GaIn2ScO6 (space group R3) / GGA-PBEsol / CBM effective mass 0.27 m₀
ZnCd2MgS4 (space group P3m1), ordering with P3m1 symmetry, 30% of pairs unlike / WC (remark: doubtful: it includes the strain energy of another functional's geometry) / total energy minus that of the P3m1 configuration in which 40% of pairs are unlike 0.266 meV per atom
Pb4Mn2O7 (space group Cmce) / r2SCAN meta-GGA / maximum atom-resolved spin moment 3.700 μ_B
Hf3Sr2BaO9 (space group P4/mmm) / mBJ (remark: doubtful) / harmonic average of the effective mass of holes over crystal directions 1.957 m₀
W2S3Se (space group P-3m1), P-3m1 order with 20% unlike pairs / r²SCAN+D3(BJ) / average volume per atom 18.6 Å³/atom
NbTiO4 (space group I-4m2) / GGA-PBEsol / DOS near EF (about ±0.2 eV) 0.610 states/eV per atom / degree of spin polarisation around EF 67.91 % / maximum atom-resolved spin moment 0.344 μ_B
AsTaSe4 (space group Cmmm) / LAK / DOS near EF (about ±0.2 eV) 0.219 states/eV per atom
Pt2Si (space group P6_3/mmc), under 20 GPa / rSCAN / calculated band gap Eg 0.00 eV
Ti2SnPb3O9 (space group Pmm2) / HSE06 hybrid DFT / calculated band gap Eg 3.24 eV
Hg3S2Te (space group P3m1), constrained to the Cd3S2Te lattice / PET-OMAD-S (machine-learned potential) / lowest optical phonon frequency at Γ (imaginary shown as negative) 10.20 cm⁻¹
Ag2SiO3 (space group Cmcm) / GGA-PBEsol / formation energy per atom -1.42 eV/atom
Cs2AgTaS4 (space group Fddd) / AM05 / calculated band gap Eg 2.63 eV
NiPtFe6 (space group P4/mmm) / MACE-MPA-0 (machine-learned potential) / elastic stiffness c44 122.1 GPa
AlIrBi2O6 (space group P4/mmm) / GGA-PBEsol (remark: without LO-TO splitting) / highest phonon wavenumber at q = 0 (without LO–TO splitting) 753 cm⁻¹
GeSnF2I2, 2D form / HSE06 hybrid DFT (remark: doubtful) / ionization energy 6.21 eV
Mg2Ca2OF6 (space group Pmmn) / r2SCAN meta-GGA / calculated band gap Eg 5.32 eV
InAl2N3 (space group P3m1), on the lattice of InGa2N3 / DFT-LDA / average nearest-neighbor distance 1.933 Å / mean Al-site bond distance (CN = 4) 1.950 Å
LiInO (space group P4/mmm) / GGA-PBEsol / DOS near EF (about ±0.4 eV) 0.162 states/eV per atom
InBP2 (space group P-4m2) / PET-MAD-S 1.6 (machine-learned potential) (remark: without LO-TO splitting) / highest phonon wavenumber at q = 0 (without LO–TO splitting) 660 cm⁻¹
Pt4MoZrSi6 (space group Pm), [001] axis strained uniaxially by +0.75% / PET-OMat-S (machine-learned potential) / average volume per atom 15.7 Å³/atom
TiSnO3 (space group Amm2), under 5 GPa / GGA-PBEsol / lattice parameter a 3.821 Å / lattice parameter b 5.534 Å / c-axis lattice parameter 5.639 Å / ρ_calc 5.976 g/cc / average nearest-neighbor distance 1.926 Å / maximum first-shell Sn–neighbour separation r_max 2.474 Å
Sn4SiGe3 (space group Cm), biaxial ε∥ = +1.5%, (001) plane / GGA-PBEsol / DOS near EF (about ±0.2 eV) 0.115 states/eV per atom / E_strain 3.543 meV per atom / mean in-plane stress σ∥ (positive = tensile) 1.414 GPa
GaMn2CrN (space group P4/mmm) / GGA-PBE / formation energy per atom -0.30 eV/atom
Ni2Bi2K2O7 (space group P-3m1) / PBE+U / calculated Eg sampled on the k-grid (possibly larger than the full-zone gap, set to 0 when less than 0.1 eV) 2.00 eV